monoclinic FeIr4Ni2Pd (Pm)
functional: AM05
density of states within about 0.2 eV of the Fermi level: 1.461 states/eV per atom
spin polarisation near the Fermi level: -5.44 %
largest spin moment on one atom: 2.595 μB

tetragonal ZrNi2In5 (I4/mmm)
functional: rSCAN
density of states within about 0.2 eV of the Fermi level: 0.360 states/eV per atom

trigonal SnPd2Te3Se3 (P3m1)
functional: WC
density of states within about 0.2 eV of the Fermi level: 0.479 states/eV per atom

Mo2NiCuAl6 (Amm2)
functional: r²SCAN
remark: doubtful
density of states within about 0.2 eV of the Fermi level: 0.407 states/eV per atom

orthorhombic copper germanium telluride (Imm2), uniaxial strain ε = +0.5% along [001]
functional: MS1
density of states within about 0.2 eV of the Fermi level: 0.162 states/eV per atom

Hf5RhRu4 (P4/mmm), -1% biaxial strain in the (001) plane
functional: mBEEF
remark: doubtful
density of states within about 0.2 eV of the Fermi level: 0.360 states/eV per atom

trigonal Fe2Pd (P-3m1), lattice fixed to that of Fe2Ni
functional: PBEsol+SOC
density of states within about 0.2 eV of the Fermi level: 1.183 states/eV per atom
largest spin moment on one atom: 2.705 μB
largest orbital moment on one atom, in size: 0.060 μB

monoclinic Ti3MoSi4 (Pm), ε_biax = -3% in the (001) plane
functional: OFR2
density of states within about 0.2 eV of the Fermi level: 0.565 states/eV per atom

tetragonal TaMoCo4Al2 (P4/mmm)
functional: PBEsol+SOC
density of states within about 0.2 eV of the Fermi level: 0.748 states/eV per atom
largest spin moment on one atom: 0.997 μB
largest orbital moment on one atom, in size: 0.045 μB

B2 NiMn, uniaxial strain ε = -1% along [001]
functional: GGA-PBEsol
density of states within about 0.2 eV of the Fermi level: 0.772 states/eV per atom
mean Fermi velocity: 3.305 10⁵ m/s
spin polarisation near the Fermi level: -64.71 %
largest spin moment on one atom: 3.420 μB
energy relative to the unstrained cell: -0.197 meV/atom
uniaxial stress, positive in tension: 0.100 GPa

hexagonal Ru2Ge (P-62m)
functional: DFT-LDA
density of states within about 0.2 eV of the Fermi level: 0.870 states/eV per atom

tetragonal Ba2IrCuO6 (I4/m), (100) biaxial strain, ε∥ = +3%, ε⊥ = 0
functional: GGA-PBEsol
remark: doubtful
density of states within about 0.2 eV of the Fermi level: 0.644 states/eV per atom
largest spin moment on one atom: 1.196 μB
energy relative to the unstrained cell: 9.426 meV/atom